First-principles data

Within r2SCAN+U, CoPaO4 in P4/nbm is found to have an ab-plane effective electron mass of 28 mₑ and an electron mass parallel to the c-axis of 3.2 mₑ.
Within DFT-r2SCAN, KRhHF6 in P1, no. 1 is found to have an electron effective mass m_e* at 13° from a of 49 mₑ.
Within DFT-r2SCAN, NaTlRaO3 in C2/c, no. 15 is found to have an electron effective mass along [010] of 0.30 mₑ, an electron mass parallel to the c-axis of 0.34 mₑ and an electron effective mass perpendicular to the bc plane of 0.37 mₑ.
ferric potassium sulfate in P-3, no. 147 was studied in r2SCAN+U, where its ab-plane effective electron mass equals 8.4 mₑ.
BiCuGe2S6 in C2/c was studied in DFT-r2SCAN, where its effective mass of electrons at an angle of 19° to the normal of the (100) plane equals 0.39 mₑ, its effective mass of electrons at an angle of 19° to the crystallographic c axis equals 0.56 mₑ and its electron effective mass along [010] equals 0.62 mₑ.
α-aluminum trifluoride in R-3c, no. 167 was studied in DFT-r2SCAN, where its ab-plane effective electron mass equals 0.56 mₑ and its electron mass parallel to the c-axis equals 0.55 mₑ.
Zn3SnF8 in Cm, no. 8 was studied in DFT-r2SCAN, where its effective mass of electrons at an angle of 14° to the normal of the (100) plane equals 0.62 mₑ, its electron effective mass along [010] equals 0.84 mₑ and its effective mass of electrons at an angle of 14° to the crystallographic c axis equals 4.6 mₑ.
BaCdSbI in R-3m, no. 166 was studied in r2SCAN+rVV10, where its ab-plane effective electron mass equals 0.076 mₑ.
Within DFT-r2SCAN, PbAu2F8 in I422, no. 97 is found to have an ab-plane effective electron mass of 3.0 mₑ and an electron mass parallel to the c-axis of 1.1 mₑ.
Within r2SCAN+U, CaCo(AsO4)F in C2/c, no. 15 is found to have an electron effective mass along a direction 3° from [10−1] of 0.46 mₑ, an electron effective mass along [010] of 0.48 mₑ and an electron effective mass along a direction 7° from [101] of 0.53 mₑ.
Mg3ZnO4 in P4/mmm was studied in DFT-r2SCAN, where its ab-plane effective electron mass equals 0.34 mₑ and its electron mass parallel to the c-axis equals 0.38 mₑ.
YMgGaS4 in Imma, no. 74 was studied in DFT-r2SCAN, where its electron effective mass along [010] equals 0.22 mₑ, its electron mass parallel to the c-axis equals 0.25 mₑ and its conduction-band effective mass along a equals 0.27 mₑ.